Computed values

Formula	Symmetry	Functional	Reflectance at 450 nm [%]	Reflectance at 550 nm [%]	Reflectance at 633 nm [%]	Reflectance at 650 nm [%]
Ca2Pt4SnGe3	P-4m2	DFT-r2SCAN	45	61	65	66